clean amorphous HfO₂ surface, surface Hf atom (bonded to 5 O, and to Cl of the adsorbate; 1.7 Å below the adsorbate-free surface's top heavy atom) beside reacted HCl (split into Cl (on Hf) and H (on O)), coverage 0.84 per nm²; PBEsol ΔSCF on r²SCAN+rVV10 geometries (remark: its lab check passed, but had no case like this; one small patch, and a learned potential made the glass; its calibration, in a metal, may not carry over; other products may be lower; less sure for a transition metal in a compound); Hf 4f7/2 BE (vs. E_vac of the adsorbate-free surface, one-point calibration to experiment): 21.72 eV